Simulation summary

Compound, Symmetry, Case, Functional, Remark, Result
α-quartz SiO2, P3_221, "Cd on the Si site, spin-polarized, total moment 0 μB at charge state 0 and 1 μB at charge state -1", HSE06 + one-dimensional multiphonon theory, "it has rearranged away from the named sites; a lower electronic state was found; the carrier changes its orbital on the way; one vibration describes it poorly; near or past the s-wave limit, so it only shows fast capture; such values missed their lab check badly, and real capture can be far faster", "direct NMP hole capture cross section, 300 K, charge state -1 1.5e-11 cm²; direct NMP hole capture cross section, 150 K, charge state -1 3.2e-11 cm²; direct NMP hole capture cross section, 450 K, charge state -1 9.6e-12 cm²; direct multiphonon rate coefficient for hole capture at room temperature into the defect with initial charge q = -1 8.6e-05 cm³/s; thermal activation energy of σp near 300 K, hole capture by the defect in charge state -1 -0.03 eV"
TiN, Fm-3m, "tensile axis [111], superimposed isotropic tension held at 2 GPa, remaining stresses relaxed, with the hydrostatically expanded crystal as the stress and strain reference", DFT-r2SCAN, past the first instability in r2SCAN, interatomic distance of the most elongated Ti-N neighbor pair at 15% strain in tension 2.197 Å; interatomic distance of the most elongated Ti-N neighbor pair at 17.5% strain in tension 2.213 Å; interatomic distance of the most elongated Ti-N neighbor pair at 20% strain in tension 2.231 Å; interatomic distance of the most elongated Ti-N neighbor pair at 22.5% strain in tension 2.249 Å; interatomic distance of the most elongated Ti-N neighbor pair at 25% strain in tension 2.268 Å; interatomic distance of the most elongated Ti-N neighbor pair at 27.5% strain in tension 2.287 Å
amorphous In-Zn-O with In:Zn = 1:5, -, "Zn atom (bonded to 4 O; 3.44 Å from the defect) at an O vacancy holding one H (charge -1; as H on metal; the missing O was bonded to 4 Zn; nearest metals Zn at 1.8 Å, Zn at 1.9 Å, Zn at 2.2 Å, Zn at 2.8 Å and Zn at 3.4 Å)", LAK on r2SCAN geometries, "such values missed their lab check; a learned potential made the glass; it may ionize in a larger cell; metals trap two of the electrons, and in HSE06 such forms are almost never as stable as charge +1", C_Q(⁶⁷Zn) 22.8 MHz
gaseous InCl2(NMe3), -, name: dichloro(trimethylamine)indium, ωB97M-V//ωB97X-D3(BJ), not checked against measurements, vertical ionization energy 7.74 eV; adiabatic ionization potential 6.70 eV; vertical electron affinity 1.75 eV; EA_ad 2.62 eV; vertical detachment energy (VDE) of the anion 3.37 eV
amorphous 4:2:3 indium-gallium-zinc oxide, -, "O atom (neighbours Zn at 1.87 Å (which has 4 O), In at 2.06 Å (5 O), In at 2.08 Å (6 O)), quenched structure 2, no defects, broadening of 1 eV, energy axis shifted so the ZnO peak matches experiment", LAK with a full core hole on r2SCAN geometries, such values missed their lab check; a learned potential made the glass, oxygen K-edge XAS onset (0.25 Mb cross-section threshold) 531.18 eV; center of mass of the O K-edge XAS spectrum between 528 and 548 eV 538.46 eV; position of the 1st of 3 absorption peaks at the O K edge 533.6 eV; energy of the 2nd of 3 peaks in the O K-edge XANES 537.4 eV; energy of the 3rd of 3 peaks in the O K-edge XAS spectrum 544.5 eV
"TiN(111), with a full layer of NH in the places of the next N versus amorphous HfO2 with 6.7 OH per nm²", -, "initial uptake of tetrakis(dimethylamido)hafnium after the inhibitor butanethiol (100 Pa; a full layer wherever it stays), p_precursor = 10 Pa", transition-state theory on rev-vdW-DF2//r2SCAN+rVV10 (no better than guessing on published processes), "this method missed its lab check on sticking probabilities; first steps on ideal surfaces, not a film's selectivity; one patch of a glass that a learned potential made; the limits are for a further step that takes 1 s or no time; this approach missed its lab check on selectivity; uptake on HfO2 may be too low", lower limit of log10 of the uptake rate on NH-covered TiN over that on HfO2 (150 °C) -10.4; lower limit of log10 of the uptake rate on NH-covered TiN over that on HfO2 (250 °C) -9.8; upper limit of log10 of the uptake rate on NH-covered TiN over that on HfO2 (150 °C) -1.1; upper limit of log10 of the uptake rate on NH-covered TiN over that on HfO2 (250 °C) -0.4
H2 over chlorinated rutile TiO2(110) bearing Cl at 2.6 nm⁻² in terminal and 2.6 nm⁻² in bridging sites, -, "intact molecule, surface coverage 0.87 nm^-2", r2SCAN+rVV10, -, "Q_Bader(adsorbate), net 0.02 e; E_vac(after adsorption) − E_vac(before adsorption) -0.07 eV"
"SiMe4 adsorbed on fluorinated α-Al2O3(0001), with 15.3 bridging F per nm²", -, "coverage 0.73 per nm², intact", r2SCAN+rVV10, -, "distortion energy of the surface on adsorption 0.00 eV; ΔE_def of the adsorbate 0.00 eV; interaction energy between the distorted adsorbate and distorted surface -0.28 eV; E_ads,nl (nonlocal dispersion part of the adsorption energy) -0.24 eV"
dissociation of adsorbed CH2CO into adsorbed CHCO and H on Ru(10-11), -, -, harmonic transition-state theory on rev-vdW-DF2, this method missed its lab check on barriers, "log₁₀ of the forward rate constant kf (s⁻¹) at 200 °C 9.1; log₁₀ of the forward rate constant kf (s⁻¹) at 300 °C 9.8; log₁₀ of the forward rate constant kf (s⁻¹) at 400 °C 10.3; log10 of the reverse rate constant in s⁻¹ at 300 °C, per site at unit coverages 6.2; log10 of the probability of reaction per surface impingement from the gas at 300 °C 0.0"
(0001) surface of 4H-polytype SiC after Cl displaces 6.1 OH per nm² from an adlayer of one OH on each top Si, -, "removal of one surface atom as CCl4(g), simulation cell with a 0.98 nm² cross-section parallel to the surface", rev-vdW-DF2//r2SCAN+rVV10, not checked against measurements; an upper bound; on the hexagonally stacked one of this polytype's two terraces; the starting surface has a lower form, "E_rem, lowest value among the sites found, any ligands sourced from the surface 13.06 eV"
gas-phase reaction Ga(NEtMe)3 + HF → GaF(NEtMe)2 + HNEtMe, -, -, r2SCAN-D4//PBE0-D3(BJ), not checked against measurements; the reactants first form a complex; the barrier from the reactants' complex may be much higher, "ΔH‡ (298 K), one step, relative to separated reactants -57.4 kJ/mol"
sublimation 1/2 Cu2(C10H21N2)2(s) → CuC10H21N2(g) (C10H21N2 has SMILES CCC(C)N=C(C)[N-]C(C)CC), -, "molecular solid, space group C2/c, 2 f.u. per primitive cell, ordered approximation to the disordered crystal", rev-vdW-DF2, "this method missed its lab check on differences between like compounds; the crystal's structure is less sure, from a coarse mesh", ZPE(gas) − ZPE(crystal) -6.8 kJ/mol
Cu2O(100) with 5.6 bridging OH per nm² (a model of copper's native oxide), -, "reaction O-H* + Mo(NMe2)4 → O-Mo(NMe2)3* + HNMe2 (Mo(NMe2)4 = tetrakis(dimethylamido)molybdenum), 1.43 nm² cell", rev-vdW-DF2//r2SCAN+rVV10, not checked against measurements, "final-state energy with products adsorbed, relative to reactants at infinite separation -1.40 eV; net reaction energy with reactants and products at infinite separation -1.03 eV; byproduct desorption energy, E_des 0.36 eV"
the gas-phase dissociation Zr(MeCp)⁻ → Zr + MeCp⁻, -, -, ωB97M-V//ωB97X-D3(BJ), not checked against measurements; spin-contaminated; an atom's spin-orbit lowering may be too small, ΔE of dissociation at 0 K 2.93 eV
the aqueous cleavage of the Ti-O bond of Ti(OH)3-OTi(OH)3 (a cluster model of TiO2) by H2PO4⁻, -, "3 further explicit waters, etchant at 1 mol/L, an alternative to the lowest path found, a path on which the metal first binds the new group", PBE0-D3(BJ)/SMD//B3LYP-D4, "this method missed its lab check; the metal has fewer neighbors than in many solids, so may react far more easily than its film; the metal may hold too few waters; ωB97M-V's barriers on metals are below measured ones; forms with a further bridge, which can be much lower, were left out", Δ‡G at 25 °C (greatest increase from the reactants or any preceding local minimum) 53.9 kJ/mol
gas-phase dissociative electron attachment e⁻ + AlMe(OtBu) → Al(OtBu) + CH3⁻, -, -, ωB97M-V//ωB97X-D3(BJ), not checked against measurements, thermochemical onset at 0 K 1.18 eV
Rh, Fm-3m, "isolated 1.14 nm thick (100) slab, 6-atomic-layer film with current flowing along [001] at 300 K", RPBE on rescaled r2SCAN geometries, not checked against measurements, ballistic-limit G/W 27.5 G₀/nm; area-specific ballistic conductance G_bal/A 1.84 ×10¹⁵ S/m²; ballistic conductance per unit area relative to bulk 0.791; electrical conductivity normalized to the bulk value for the same constant relaxation time 0.618
decomposition of the WF adsorbate to W and F adatoms on tungsten (110), -, -, rev-vdW-DF2, this method missed its lab check, "intrinsic activation energy of the surface step, from the adsorbed reactant 0.96 eV"
reaction 31 Ni(CH2CHCH2)Cp(g) + 12 SiCl4(g) + 55 H2(g) → Ni31Si12(s) + 31 CpH(g) + 31 CH3CHCH2(g) + 48 HCl(g), -, -, optB88-vdW//rev-vdW-DF2, "this method missed its lab check, putting depositions too far uphill", "electronic energy of reaction -13.05 eV; Gibbs reaction energy at 200 °C, all gases at 1 bar each -24.07 eV; Gibbs reaction energy at 300 °C, all gases at 1 bar each -27.42 eV; Gibbs reaction energy at 400 °C, all gases at 1 bar each -30.51 eV"
"Pca21 Y:HfO2 (12.5% Y on the cation sublattice, 3.12% compensating V_O on the O sublattice, dopants filling adjacent (001) cation planes in sequence)", -, "no external stress, supercell composition Hf28Y4O62", DFT-PBEsol, a more distorted form of the stress-free polar phase is lower, "average low-frequency dielectric constant at constant strain 22.5; long-axis (a) static dielectric constant, strain-clamped 19.9; strain-clamped static dielectric constant εbb 23.6; ε33^S (static, polar axis c) 24.0"
subsurface Cl interstitial in IrAl(110) (Al/Ir termination), -, "energetically most favourable site 2.15–4.3 Å into the slab, at 2.0 Cl atoms per square nanometre", RPBE on rescaled rev-vdW-DF2 geometries, "the same calculation in rev-vdW-DF2 missed its lab check on pure metals; a whole plane shifted sideways, so it may depend on the slab's size", energy change on inserting one Cl atom into the solid from gaseous HCl with evolution of ½ H2 gas (negative if energy is released) 8.14 eV; energy with respect to surface-adsorbed Cl 8.67 eV
gaseous WClBr4⁺, -, "singlet, cation of: tetrabromochlorotungsten", ωB97X-D3(BJ), -, zero-point energy 0.146 eV; lowest harmonic vibrational wavenumber 33 cm-1; harmonic wavenumber of the highest-frequency mode 417 cm-1
InGaZnO4, P2/m, "O vacancy defect, cation-ordered phase, lowest-total-energy configuration at each defect charge", DFT-r2SCAN, not checked against measurements, "relaxation volume in charge state 0 -5.1 Å3; dE_f/dε for biaxial strain in the (001) plane, tension positive, q = 0 138 meV/%; strain derivative of the defect formation energy under uniaxial tension along [100], charge state 0 45 meV/%"
Al3V, I4/mmm, "interstitial Al, D022 structure", DFT-PBEsol, the same calculation in r2SCAN missed its lab check on diffusion in compounds; a lower path may exist, "migration energy Em (∥ c) 0.99 eV; defect formation energy plus migration barrier along the c axis, stoichiometric crystal at 300 °C 5.98 eV; Em (∥ c) from the lowest metastable minimum on the path 0.48 eV"